Simulation summary

crystal & space group & theory & volume [Å³/atom] \\
\hline
KTmMo2O8 & Pbcn, No. 60 & HSE06 & 15.6 \\
AgAt & F-43m, No. 216 & r2SCAN+rVV10 & 37.5 \\
Rb2CdZn4As4 & Cmcm, No. 63 & r2SCAN & 23.1 \\
BaLa2Hf(BO3)4 & P-1, No. 2 & r2SCAN & 13.1 \\